{"compound": "gaseous CHClBr", "system": "name: bromochloromethyl radical", "method": "binary-encounter-Bethe (BEB) theory on G0W0 levels//ωB97X-D3(BJ)", "remark": "not checked against measurements", "total electron-impact ionization cross section at 70 eV [Å²]": 9.98, "total electron-impact ionization cross section at 100 eV [Å²]": 9.48, "total electron-impact ionization cross section at 200 eV [Å²]": 7.23, "total electron-impact ionization cross section at 500 eV [Å²]": 4.11, "total electron-impact ionization cross section at 1000 eV [Å²]": 2.45}